DFT results

We ran r²SCAN on the (100) AlIn₂P₂Sb surface (space group #44) (10.5 Å thick film) and found that its ionization energy is 5.13 eV.
When a sheet of WSeTe (space group P-3m1) (2 layers) is calculated with HSE06@PBE, the ionization energy is 5.31 eV.